Simulation summary

compound	space group	functional	result
RbNa2I3	Immm	r²SCAN+rVV10	mean Bader basin volume (Rb) 31.3 Å³; mean Bader basin volume (Na) 10.7 Å³; mean Bader basin volume (I) 59.5 Å³
SrPd2In5	Immm	r2SCAN	interband ε2 (3 eV) 8.9; interband ε2 (5 eV) 4.5
TlSn2VBr8	P-1	r²SCAN+U+rVV10 shifted to the HSE06 gap	calculated onset above band gap 0.17 eV; onset of direct absorption at 10 per μm 4.01 eV; direct absorption at 589 nm 0.31 per μm; efficiency of an ideal solar cell 0.5 μm thick by direct absorption 16.5 %
PtP4F12	I-43m	r²SCAN+rVV10	mean Bader basin volume (Pt) 27.7 Å³; mean Bader basin volume (P) 8.8 Å³; mean Bader basin volume (F) 16.0 Å³